DFT results

When Na3ScCl6 [P63/mcm] is calculated with r²SCAN+rVV10, the formation enthalpy is -2.26 eV atom⁻¹. When PdGaGeIrTe2 [P21/c] is calculated with r²SCAN+rVV10, the calculated bandgap energy is 0.40 eV.